Simulation summary

ErVO4 (I41/amd); Boltzmann equation in r²SCAN; fractional contribution of intermode tunnelling to κph at room temperature from the phonon Boltzmann equation in r2SCAN: 5.00 %; ratio of maximum to minimum directional lattice thermal conductivity at room temperature from the Boltzmann transport equation with the r2SCAN functional: 1.24; smallest principal value of the lattice thermal conductivity tensor at room temperature from the Boltzmann transport equation with r²SCAN: 7.27 W/mK; average phonon broadening relative to mode frequency at room temperature from the BTE with the r2SCAN functional: 2.10 %; orientationally averaged κ_lat at room temperature from r2SCAN: 7.8 W/mK
stillwellite-type calcium borophosphate; r2SCAN meta-GGA; ΔEf: -2.87 eV atom⁻¹
HgIn4P4S (Cm); HSE06 hybrid DFT; calculated minimum vertical gap between the valence and conduction bands: 1.29 eV; calculated E_gap with SO coupling: 1.26 eV
Cs3IO5 (P4/nmm); r²SCANh; volume: 22.2 A^3/atom